DFT results

When Sc2AlN3 in Cm is calculated with MACE-MPA-0 (machine-learned potential), the atomic volume is 12.4 Å^3/atom. When Cs3SbO4 in Imm2 is calculated with PET-MAD-S 1.6+D3(BJ) (machine-learned potential), the atomic volume is 25.5 Å^3/atom. When AlNaSiSe4 in I-4 is calculated with DFT-PBEsol (remark: without LO-TO splitting), the highest optical phonon frequency at Γ is 415 1/cm. We ran DFT-HSE06 on Au5NiSb in P4/mmm (on the lattice of Au5NiAs) and found that its calculated E_gap is 0.00 eV. We ran DFT-PBEsol on CrTi4N4 in I4/m and found that its mean density of states in a window of roughly ±0.2 eV centred on EF is 0.339 states/eV per atom, its spin polarisation of the electronic states near the Fermi level is -20.24 %, its GH is 174.1 GPa, its Hill-averaged Young's modulus is 424.7 GPa, its C11 is 496.1 GPa and its C12 is 157.8 GPa. When Pt5Ir in C2/m (at p = 4 GPa) is calculated with DFT-r2SCAN, the d_max from Pt to its first coordination shell is 2.813 Å and the volume strain εV is -1.339 %. When Sn3AuPd12 in P4/mmm (uniaxial [001] strain of +1%) is calculated with DFT-PBEsol, the atomic volume is 15.6 Å^3/atom. When GaCo2Ge in Fm-3m (uniaxial [111] strain of +0.75%) is calculated with SCAN, the mean density of states in a window of roughly ±0.2 eV centred on EF is 0.325 states/eV per atom, the mean magnitude of the group velocity on the Fermi surface is 6.218 10⁵ m/s, the spin polarisation of the electronic states near the Fermi level is 21.10 %, the largest atomic spin magnetic moment is 0.826 Bohr magnetons, the strain energy is 0.093 meV per atom and the uniaxial stress (tension positive) is 0.883 GPa. We ran DFT-r2SCAN on Ta2As2P in Cm and found that its E_f is -0.50 eV per atom. We ran PET-OMAD-S (machine-learned potential) on SnBeGe2P4 in I-4 and found that its lowest Γ-point phonon frequency excluding acoustic modes (imaginary reported as negative) is 40.48 1/cm. We ran DFT (LDA) on TaNb2Co8Al in R3m (+1% uniaxial strain along [0001]) (remark: doubtful) and found that its magnetic moment per atom is 0.00 Bohr magnetons per atom. When Al5PdLa in P4/mmm is calculated with DFT-HSE06, the E_f is -0.56 eV per atom. When Ga3InP3Sb in P3m1 is calculated with PET-OMAD-S (machine-learned potential), the GH is 32.19 GPa, the Hill-averaged Young's modulus is 82.94 GPa, the C11 is 109.9 GPa, the C12 is 50.12 GPa, the C13 is 30.98 GPa and the C33 is 144.3 GPa. When Ag2CuF4 in Cmce (+1% biaxial strain in the (001) plane, other dimensions held) is calculated with DFT-HSE06, the magnetic moment per atom is 0.14 Bohr magnetons per atom. We ran DFT-PBEsol on TiAuAg in I4mm (on the lattice of ScAuAg) and found that its magnetic moment per atom is 0.15 Bohr magnetons per atom. When GaHg2NaS4 in I-42m is calculated with DFT-PBEsol, the atomic volume is 24.4 Å^3/atom.